crystal	space group	case	method	remark	result
decomposition of surface-bound Al(CH2CHCH2)(C2H5)2 to surface-bound Al(C2H5)2 and CH2CHCH2 on aluminum-terminated Ni2Al3(10-11)	-	-	harmonic transition-state theory on r2SCAN+rVV10//rev-vdW-DF2	the same calculation in rev-vdW-DF2 missed its lab check on barriers	log10 kf(200 °C) in s⁻¹ 11.5; log10 kf(300 °C) in s⁻¹ 11.7; log10 kf(400 °C) in s⁻¹ 11.9; base-10 logarithm of the per-site reverse rate constant in s⁻¹ at 300 °C and unit coverages 7.7; log10 of the reactive uptake coefficient per gas-surface collision at T = 300 °C 0.0
thermal ALD of Mo5Si3 on Si-terminated Mo5Si3(110) from MoBr4, then Si2Cl6, then H2	-	doses: 10 Pa for 2 s then 100 Pa for 10 s then 100 Pa for 10 s, with 5 s purges	a mean-field microkinetic model on rev-vdW-DF2 (worse than guessing on published processes)	this model missed its lab check; growth from the precursor alone may be false; some by-products' volatility is assumed; no growth of Mo5Si3; that may be false, as this functional puts deposition too far uphill	net GPC (Mo, 200 °C) 0.00 atoms/nm²; net GPC (Si, 200 °C) 0.00 atoms/nm²; net GPC (Mo, 300 °C) 0.00 atoms/nm²; net GPC (Si, 300 °C) 0.00 atoms/nm²; net GPC (Mo, 400 °C) 0.053 atoms/nm²; net GPC (Si, 400 °C) 0.00 atoms/nm²
entrance-channel complex of the gas-phase SiF4 + (CH3)2NNH2 → SiF3NHN(CH3)2 + HF protolysis	-	singlet	PW6B95-D3(BJ)//ωB97X-D3(BJ)	not checked against measurements	ΔH(298 K) relative to separated reactants -50.5 kJ/mol
the gas-phase ligand exchange SiH2ClCH3 + AlH3 → SiH3Cl + AlH2(CH3)	-	-	transition-state theory with Eckart tunneling on r2SCAN-D4//ωB97X-D3(BJ)	not checked against measurements	log10 of the high-pressure-limit rate constant (cm³ molecule⁻¹ s⁻¹) at 100 °C -23.3; log10 of the high-pressure-limit rate constant (cm³ molecule⁻¹ s⁻¹) at 200 °C -21.3; log10 of the high-pressure-limit rate constant (cm³ molecule⁻¹ s⁻¹) at 300 °C -20.0; log10 of the high-pressure-limit rate constant (cm³ molecule⁻¹ s⁻¹) at 400 °C -19.0
zinc-blende cadmium telluride	F-43m, No. 216	As at the Te position, with the pure elements as reservoirs	HSE06 hybrid DFT	not converged with the cell's size; not checked against measurements	formation energy at the VBM for charge state 0 1.86 eV
amorphous Ga-Zn oxide (Ga:Zn = 1:2)	-	Ga atom (neighbours O at 1.82, 1.85 and 1.89 Å; H at 1.55 Å; nearest metal Zn at 2.97 Å; 1.55 Å from the defect) at an O vacancy holding two H (charge 0; as two H on metals; the missing O was bonded to 2 Ga and 1 Zn; nearest metals Zn at 1.7 Å, Ga at 2.3 Å, Ga at 2.3 Å, Zn at 3.4 Å and Ga at 3.4 Å)	LAK ΔSCF on r2SCAN geometries	not checked against measurements; a learned potential made the glass	ΔBE(Ga 2p) relative to the Ga mean in the defect-free film 0.06 eV
gaseous hydrogen cyanide (HCN)	-	C atom (bonded to H and N), isolated molecule	CCSD(T) with a fixed core hole on r2SCAN+rVV10 geometries	-	C 1s chemical shift referenced to the carbon atom bonded to 4 H in the free CH4 molecule 2.60 eV
Al	Fm-3m	Mo-N pair (Mo on Al's site and interstitial N), 108-site supercell	RPBE on rescaled r2SCAN geometries	not checked against measurements; the interaction reaches far, so further shells and periodic images may matter; may not be converged with the k-mesh	binding energy of the lowest-energy configuration found (positive = attractive) 0.097 eV
a-HfO2 with OH coverage of 6.7 nm⁻²	-	F atom (bonded to C, and to Hf of the surface) of intact adsorbed CF2, coverage 0.84 per nm²	r2SCAN ΔSCF on r2SCAN+rVV10 geometries	its lab check passed, but had no case like this; one small patch, and a learned potential made the glass; partly dissociated, with a bond stretched by over 18%; at best metastable, as a reacted form is lower; a bond of the surface opens	F 1s core ionization energy (relative to the vacuum level of the surface with no adsorbate, calibrated using one experimental peak) 689.69 eV
gaseous SnMe3(NHMe)	-	name: trimethyl(methylamido)tin	G0W0@ωB97X-D3(BJ)//ωB97X-D3(BJ)	not checked against measurements	binding energy of occupied level 8, counted from the highest, with levels of like energy grouped 15.0 eV; binding energy of occupied level 9, counted from the highest, with levels of like energy grouped 16.1 eV; binding energy of occupied level 10, counted from the highest, with levels of like energy grouped 21.1 eV; binding energy of occupied level 11, counted from the highest, with levels of like energy grouped 21.9 eV; binding energy of occupied level 12, counted from the highest, with levels of like energy grouped 22.4 eV; binding energy of occupied level 13, counted from the highest, with levels of like energy grouped 26.3 eV
cleavage of the Si–O bond by aqueous OH⁻ in the Si(OSiH3)(OH)2-OSiH3 cluster model of SiO2	-	no further explicit waters, etchant at 1 mol/L, associative path	B3LYP-D4/C-PCM	this method missed its lab check; with so few waters the barrier may be far off	free energy difference at 25 °C between the two points that fix the ωB97M-V barrier (upper minus lower) 70.8 kJ/mol
a-In-Zn-O (cation ratio In:Zn = 5:1)	-	Zn atom (bonded to 4 O; 3.63 Å from the defect) at interstitial H (charge -1; as H on metal; nearest metals In at 1.8 Å, In at 1.9 Å, In at 3.0 Å, In at 3.5 Å and Zn at 3.6 Å)	HSE06 on r2SCAN geometries	such values missed their lab check; a learned potential made the glass; usually not the lowest form at this charge; the sign means little, as η is near 1	⁶⁷Zn quadrupolar coupling constant C_Q 14.9 MHz
ceria (CeO2)	Fm-3m, No. 225	Sc at the Ce position, net spin 2 μB at charge +1 and 1 μB at charge 0	r2SCAN meta-GGA	the same atoms are lower as another defect	ΔQ (+1/0) 2.88 amu^½ Å; maximum ionic displacement between the +1 and 0 charge states 0.32 Å
β-gallium oxide	C2/m, No. 12	Re at the Ga position, charge +2, spin 1, on the Ga site with 6 O at a mean 2.00 Å, about C1 symmetry, nucleus: Ga with 4 O at 1.82 to 1.87 Å, 3.4 Å from the atom with the most spin	r2SCAN on HSE06 geometries	-	nuclear quadrupole coupling constant (NQCC) of gallium-69 20.2 MHz; atomic spin population (Voronoi partitioning) 0.008 electrons
Cu(111)-supported Re5 cluster	-	lowest form found, unreacted with the surface	r2SCAN+rVV10	this method missed its lab check	average adatom–adatom binding energy per atom of the cluster, isolated-adatom reference (positive = attractive) 2.30 eV; energy required to detach a single atom from the cluster onto the bare surface as an isolated adatom 2.49 eV; formation energy per metal atom (reference: bulk metal) 2.53 eV; mean adsorption energy per atom relative to free atoms (positive = exothermic) 5.43 eV; splitting energy into 3-atom + 2-atom adsorbed clusters 3.61 eV
the reaction MoH2(EtCp)2* → MoH2(EtCp)* + (EtCp)* on Mo(110) precovered with 9.1 CO per nm²	-	1.75 nm² cell	harmonic transition-state theory on r2SCAN+rVV10//rev-vdW-DF2	the same calculation in rev-vdW-DF2 missed its lab check on clean surfaces' barriers; the barrier may be far too high, as the path may not begin at the reactant's lowest pose; the barrier may be far too high, as the top wasn't joined to the reactant; no saddle, as the path falls straight to the products; may be too fast, as any rise to the separated fragments isn't counted	base-10 logarithm of the reaction probability per incident gas molecule at 300 °C, if not blocked by the layer 0.0
rock-salt magnesium oxide	-	C at an interstitial site, charge +4	HSE06 hybrid DFT	-	nearest-neighbor C–O distance (4 O atoms) 1.40 Å; C–O stretching force constant for the 4 nearest O neighbors 13.0 eV/Å²; nearest-neighbor C–Mg distance (4 Mg atoms) 2.19 Å; C–Mg stretching force constant for the 4 nearest Mg neighbors 7.9 eV/Å²
hexagonal boron nitride	-	O–O defect pair (O_N–O_N), at the measured lattice, charge -1, spin 1/2, about C1 symmetry, nucleus: B with 1 O at 1.41 Å, 1 N at 1.58 Å and 1 B at 1.63 Å, with the most spin	DD-PBE0 on HSE06 geometries	-	isotropic component of the boron-11 hyperfine interaction 18.8 MHz; b(¹¹B) (A∥ = a + 2b) 21.3 MHz; atomic spin population (Voronoi partitioning) 0.301 electrons
HZO	Pc, No. 7	F–W defect pair (F_O–W_Hf), polar orthorhombic phase, Hf and Zr in alternate (001) planes, charge +1, spin 1, on the O site with 2 Hf and 1 Zr at a mean 2.11 Å, about C1 symmetry, nucleus: O with 1 W at 2.07 Å, 2 Zr at 2.15 to 2.28 Å and 1 Hf at 2.23 Å, 2.07 Å from the atom with the most spin	r2SCAN on HSE06 geometries	the sign means little, as η is near 1	nuclear quadrupole coupling constant of ¹⁷O -1.47 MHz
amorphous multicomponent oxide with In, Ga and Zn cations in a mole ratio of 3:1:2	-	Ga atom (bonded to 4 O; 3.92 Å from the defect) at an O vacancy (charge 0; the missing O was bonded to 3 In; nearest metals In at 1.9 Å, In at 1.9 Å, In at 2.3 Å, Zn at 3.5 Å and Zn at 3.5 Å)	HSE06 on r2SCAN geometries	such values missed their lab check; a learned potential made the glass	nuclear quadrupole coupling constant C_Q of ⁷¹Ga 10.2 MHz
TiTaN2	I41/amd, No. 141	Ge diffusing interstitially, an ordered alloy	optB86b-vdW on r2SCAN geometries	not checked against measurements	migration energy for three-dimensional diffusion 1.96 eV; dissolution energy of Ge at the rate-limiting saddle point (reference: bulk germanium) 11.23 eV; energy of the true interstitial relative to the lowest-energy configuration, in which it occupies a host site 1.25 eV; Em for the direct interstitial mechanism, solute never residing on a host site 1.03 eV
scandium trialuminide	Pm-3m, No. 221	phosphorus atoms randomly occupying aluminum lattice sites, 2.9 per 100 lattice sites, or 4% of the Al sites, atoms at rest, averaged over directions	r2SCAN + Kubo-Greenwood on PBEsol geometries	over 15% unsure, as the sampled cells differ	residual resistivity ρ0 19.7 uOhm cm; ratio of residual resistivity ρ0 to defect content 6.8 μΩ cm per % of sites
SiO2 on polar-face Al0.25Ga0.75N	-	Ga dangling bond (backed by three N) with added F (charge 0; at the interface at the metal face (0001) of Al0.25Ga0.75N; nearest its centre are F at 1.6 Å, Ga at 1.6 Å and O at 1.8 Å) in a stack	PBEsol on HSE06 geometries	atoms' shifts narrowly missed their lab check; one small model of the interface; the passivant doesn't stay bonded at the defect; the defect has rebonded away from its first site	defect-induced initial-state Ga 2p core-level shift for one atom 1.6 Å from the defect center 0.77 eV; defect-induced initial-state O 1s core-level shift for one atom 1.8 Å from the defect center 1.13 eV; defect-induced initial-state N 1s core-level shift for one atom 1.8 Å from the defect center -0.34 eV; defect-induced initial-state Al 2p core-level shift for one atom 1.9 Å from the defect center -1.25 eV; defect-induced initial-state N 1s core-level shift for one atom 2.5 Å from the defect center 0.53 eV; defect-induced initial-state Ga 2p core-level shift for one atom 2.8 Å from the defect center 0.55 eV
α-cristobalite SiO2(101) surface with 4.9 single silanol groups per nm²	-	band of the O-H stretch of OH bonded to Si (one mode per cell) at the reacting site before the step O-SiMe3* + AlMe2(OiPr) → O-AlMe(OiPr)* + SiMe4 (earlier: SiMe3(NMe2) binds at O-H and loses NMe2 as HNMe2), 1.6 nm² cell	DFT (PBEsol)	such values missed their lab check in r2SCAN+rVV10	harmonic frequency ω 3652 cm-1
monoclinic zirconia	-	C at the O position, on the O site with 4 Zr neighbours at a mean 2.21 Å, net spin 0 μB at charge 0 and 1 μB at charge -1, in a metastable form at charge 0	DD-r2SCAN	one charge is never the lowest (negative U); a lower electronic state was found; the carrier changes its orbital on the way; one vibration describes it poorly; from an extrapolated curve; such barriers missed their lab check, and real ones can be far lower	classical electron-capture energy barrier from the crossing of the configuration-coordinate curves, initial charge 0 0.07 eV
rhombohedral Bi2Te3	R-3m	N on Te's site, on the 6c site with 3 Bi + 2 Te neighbours at a mean 3.36 Å	HSE06 + a hydrogenic model with r2SCAN's band mass	spin-orbit coupling matters here, and is left out; this method missed its lab check	(0/−) CTL above the VBM 0.00 eV; (0/−) CTL below the CBM 0.86 eV
silver at the (11-23)[1-100] symmetric tilt grain boundary in hcp ruthenium	-	one solute atom per 0.83 nm²	r2SCAN meta-GGA	this method missed its lab check	E_seg at the most favorable segregation site, relative to a substitutional site in bulk Ru (negative if bound) -1.25 eV
a shorted capacitor of polar (Pca21) Hf0.5Zr0.5O2 (001) between Mo(110) electrodes	-	8 cation planes thick, ordered alloy, bcc Mo strained to fit the film, abrupt single-domain model, polarization counted from cubic fluorite, with Ta in place of the metal of the electrode's first plane at its top interface, polarized toward the top interface	r2SCAN+rVV10	not checked against measurements	shift of the electron Schottky barrier at the upper interface relative to the unmodified interface -0.29 eV
amorphous In-Ga-Zn oxide (In:Ga:Zn = 3:2:1)	-	O atom (bonded to 2 In and 1 Ga; to 3 In and 1 Ga without the defect; 3.02 Å from the defect) at an O vacancy holding one H (charge -1; as H on metal; the missing O was bonded to 4 In; nearest metals In at 1.9 Å, In at 2.1 Å, In at 2.4 Å, In at 2.9 Å and Ga at 3.5 Å)	LAK on r2SCAN geometries	such values missed their lab check; a learned potential made the glass; it may ionize in a larger cell; metals trap two of the electrons, and in HSE06 such forms are almost never as stable as charge +1	¹⁷O C_Q 2.43 MHz
atomic H on the Mo/Si-terminated tetragonal MoSi2(110) surface	-	1.9 H atoms/nm², most stable site	rev-vdW-DF2	-	z(H) − z(top atoms of clean surface) 1.71 Å; shortest H–Mo distance 1.76 Å; Bader charge on H -0.33 e
gaseous RhI4	-	name: rhodium tetraiodide	binary-encounter-Bethe (BEB) theory on G0W0 levels//ωB97X-D3(BJ)	not checked against measurements	kiz (Maxwellian, Te = 2 eV) 1.8e-15 m³/s; kiz (Maxwellian, Te = 3 eV) 1.2e-14 m³/s; kiz (Maxwellian, Te = 5 eV) 6.2e-14 m³/s; kiz (Maxwellian, Te = 10 eV) 2.6e-13 m³/s
4H-silicon carbide	P63mc, No. 186	complex formed by B at the Si position and vanadium at the Si position, in its lowest form at each charge	HSE06 hybrid DFT	not checked against measurements	formation energy relative to the unstrained crystal at -1.5% hydrostatic volume strain, defect charge 0 -108 meV; formation energy relative to the unstrained crystal at +1.5% hydrostatic volume strain, defect charge 0 103 meV; E_form(ε_biax = -2%) − E_form(ε_biax = 0), (001) plane, q = 0 -268 meV; E_form(ε_biax = +2%) − E_form(ε_biax = 0), (001) plane, q = 0 178 meV; formation enthalpy change of the defect in charge state 0 with uniaxial loading along [100] to -1% strain, preferred orientation -53 meV; formation enthalpy change of the defect in charge state 0 with uniaxial loading along [100] to +1% strain, preferred orientation 32 meV